compound	case	functional	remark	result
am-InGaZnO₄ with a surface OH concentration of 6.9 per nm²	Si atom (bonded to H and 3 Cl, and to O of the surface) of intact adsorbed SiHCl3, surface concentration Γ = 0.86 nm⁻²	r²SCAN ΔSCF on r²SCAN+rVV10 geometries	its lab check passed, but had no case like this; one small patch, and a learned potential made the glass; the surface is metastable, as it has a lower form; at best metastable, as a reacted form is lower; a bond of the surface opens	core-level Si 2p3/2 binding energy (from the vacuum level of the adsorbate-free surface, calibrated to one measured line) 107.28 eV
amorphous SiO₂ film surface with an areal OH density of 4.1/nm²	reaction Mo(CO)6 → Mo(CO)5* + CO at a full inhibitor layer of trimethoxy(propyl)silane (bound by Si(nPr)(OMe)3 + H* → SiC5H13O2* + CH4O; 2.8 per nm²), A = 1.45 nm², P = 10 Pa	transition-state theory on optB88-vdW//r²SCAN+rVV10	not checked against measurements; from a constrained structure, not a true saddle; one patch of a glass that a learned potential made; the final products' energy is unknown; the slab has a lower form; with estimated vibrations	log10 of the net rate per site in s⁻¹, ignoring competing reactions (150 °C) -39.0; log10 of the net rate per site in s⁻¹, ignoring competing reactions (250 °C) -31.6; log10 of the net rate per site in s⁻¹, ignoring competing reactions (350 °C) -26.6
cyclo[C(CH₂CH₃)CH₂CH₂CH₂CH]* → cyclo[C(CH₂CH₃)CH₂CH₂CHCH]* + H* on Ru(101̄1)	-	rev-vdW-DF2	-	C-H distance in the transition state (breaking bond) 1.48 Å; magnitude of the transition state's imaginary frequency (rigid slab) 831 cm-1; net Bader charge on the adsorbate in the transition state -0.30 e; zero-point correction to the forward barrier -0.12 eV